Calculations on Pnma MoO3(100) on P4/nmm SnO(001), fit 2 with r2SCAN+rVV10 yield an interface separation energy of 0.371 J/m², a d_min (film–substrate) of 1.98 Å and a dipole potential step across the interface of 2.55 eV.
Calculations on P63/mmc Ru(10-11) on P4/nmm Ba2OTe(001) with r2SCAN+rVV10 with HSE06 band edges (remark: this method failed a lab check: a barrier's change between two metals on one substrate) yield a φBn of 0.113 eV and a φBp of 2.30 eV.
Calculations on an Ir(001) coating on ZrO2-terminated cubic perovskite-type BaZrO3(001) with r2SCAN+rVV10 (remark: this method failed a lab check: a work of adhesion's change between two substrates) yield a work of interfacial separation per unit area of 1.88 J/m², a work of adhesion (limited to the metal's work of cohesion) of 1.88 J/m² and a contact angle of 118 deg.
With HSE06 with r2SCAN's spin-orbit shift, we obtain for PtSeTe/BiTeI bilayer (remark: unreliable, as it has next to no gap) a calculated band gap Eg of BiTeI of 1.17 eV and a calculated band gap Eg of PtSeTe of 1.13 eV.
Calculations on the BaMg2Bi2(0001) (P-3m1)/MoSe2(0001) (P6_3/mmc) interface with r2SCAN+rVV10 yield an interface separation energy of 0.406 J/m², a d_min (film–substrate) of 2.89 Å and a dipole potential step across the interface of -0.121 eV.
Calculations on GaSe/SbI3 bilayer with r2SCAN+rVV10 with HSE06 band edges (remark: this method failed a lab check: barrier for holes) yield a valence band lineup (SbI3 measured from GaSe) of -0.106 eV.
Calculations on the Ti3AlC2(0001) (P6_3/mmc)/Sb(0001) (R-3m) interface with r2SCAN+rVV10 yield an interface separation energy of 2.01 J/m², a d_min (film–substrate) of 2.66 Å and a contact potential difference Φ(Ti3AlC2) − Φ(Sb) of 0.343 eV.
With r2SCAN+rVV10 with HSE06 band edges, we obtain for W0.75Mo0.25Te2/MoS2 bilayer (remark: this method failed a lab check: barrier for holes) a valence band lineup (MoS2 measured from W0.75Mo0.25Te2) of -1.35 eV.
With r2SCAN+rVV10, we obtain for the SrZrO3(100) (Pm-3m)/GaSb(100) (F-43m) interface, coincidence cell 2 an interface separation energy of 1.27 J/m², a d_min (film–substrate) of 1.86 Å and a dipole potential step across the interface of -1.42 eV.
Calculations on the TiB2(10-12) (P6/mmm)/AgGaTe2(110) (I-42d) interface with r2SCAN+rVV10 yield a d_min (film–substrate) of 2.08 Å and a dipole potential step across the interface of -1.09 eV.
Calculations on WTeSe/MoSeS bilayer with r2SCAN+rVV10 yield an Eb of 17.6 meV/Å^2, an interlayer separation of 3.43 Å and an interlayer dipole step of -0.0723 eV.
Calculations on MoS2(0001) (P6_3/mmc) on top of SrBi2Ta2O9(110) (Cmc2_1) with r2SCAN+rVV10 with HSE06 band edges yield a valence band lineup (MoS2 measured from SrBi2Ta2O9) of 1.44 eV and a conduction band lineup (MoS2 measured from SrBi2Ta2O9) of -0.850 eV.
Calculations on ZrSe2/WSSe bilayer with r2SCAN+rVV10 yield an Eb of 15.8 meV/Å^2, an interlayer separation of 3.48 Å and an interlayer dipole step of 0.113 eV.
Calculations on Ag2SiS3(001) (P2_1/c) on top of InGaO3(10-12) (P6_3/mmc) with r2SCAN+rVV10 with HSE06 band edges yield a valence band lineup (Ag2SiS3 measured from InGaO3) of 2.81 eV and a conduction band lineup (Ag2SiS3 measured from InGaO3) of 2.03 eV.
With r2SCAN+rVV10 with HSE06 band edges, we obtain for PtSi(101) (Pnma) on top of PbBr2(001) (Pnma) (remark: this method failed a lab check: a barrier's change between two metals on one substrate) a φBn of 1.35 eV and a φBp of 2.17 eV.
Calculations on Ag2SO4(011) (Fddd) on top of GaAs(110) (F-43m) with r2SCAN+rVV10 with HSE06 band edges yield a valence band lineup (Ag2SO4 measured from GaAs) of -2.36 eV and a conduction band lineup (Ag2SO4 measured from GaAs) of -0.504 eV.
Calculations on the ZnS(110) (F-43m)/LiTaO3(11-20) (R3c) interface with r2SCAN+rVV10 yield an interface separation energy of 1.19 J/m², a d_min (film–substrate) of 1.98 Å and a dipole potential step across the interface of 0.0128 eV.
Calculations on the LuIr2(111) (Fd-3m)/CdSe(0001)B (P6_3mc) interface, coincidence cell 2 with r2SCAN+rVV10 (remark: this method failed a lab check: work of separation) yield an interface separation energy of 2.27 J/m².
Calculations on the TiS2–single-layer PdSe2 interface with r2SCAN+rVV10 with HSE06 band edges (remark: this method failed a lab check: a barrier's change between two contacts, against spectra) yield a φBn of 1.76 eV and a φBp of 0.484 eV.
With r2SCAN with hybrid band edges, we obtain for amorphous Ba2Y2O5 on GaN (remark: a learned potential made the glass; this method failed a lab check: barrier for electrons) a conduction band offset (Ba2Y2O5 relative to GaN) of 1.10 eV.
With HSE06+SOC, we obtain for the junction between CdS0.75Se0.0625Te0.1875 and CdTe0.1875S0.8125, strained to CdTe0.1875S0.8125 (001) a conduction band lineup (CdTe0.1875S0.8125 measured from CdS0.75Se0.0625Te0.1875) of 0.0165 eV, a valence band lineup (CdS0.75Se0.0625Te0.1875 measured from CdTe0.1875S0.8125) of -0.0328 eV, a calculated band gap Eg of CdS0.75Se0.0625Te0.1875 of 1.55 eV and a calculated band gap Eg of CdTe0.1875S0.8125 of 1.53 eV.
With r2SCAN+rVV10, we obtain for the Pt(111) (Fm-3m)/HfC(100) (Fm-3m) interface an interface separation energy of 3.55 J/m², a d_min (film–substrate) of 2.08 Å and a contact potential difference Φ(Pt) − Φ(HfC) of 1.67 eV.
Calculations on a TiN(001) coating on lithium metasilicate-type Li2SiO3(100) with r2SCAN+rVV10 yield an interface spacing of 2.13 Å.
Calculations on amorphous Nb0.7Ge0.3O2.35 on 4H-SiC with r2SCAN meta-GGA (remark: a learned potential made the glass) yield a gate insulator density ρ_ins of 3.31 g/cm3 and a relative permittivity of the insulating film at optical frequencies of 3.21.